Simulation summary

Ru hopping along the Ir/TiN coincidence interface (Ir(111) ∥ TiN(111), Ti-terminated) (near-coincidence 16:13 cell, rotated through 13.9°, TiN layer under 0.8% and 0.8% in-plane strain) was studied in DFT (r2SCAN) (remark: this method missed its lab check; an idealized interface; metastable, as the host can rebuild around the defect), where its E$_{m}$(Ru_Ir–V_Ir) along [$\bar{1}$01] equals 2.89 eV and its E$_{m}$(Ru_Ir–V_Ir) along [1$\bar{2}$1] equals 2.89 eV.